First-principles data

Q: What does RPBE//r2SCAN+rVV10 give for I-covered Si(111) at 1.3 I atoms/nm², starting from the clean (2×2) reconstruction with adatoms and rest atoms (periodic surface cell, 1.53 nm² in area) (remark: a rebuilt layer, which a real surface needn't reach; r2SCAN+rVV10 missed its lab check on level shifts)?
A: The change in the vacuum level from the unmodified surface, with potentials aligned deep in the slab is 0.10 eV.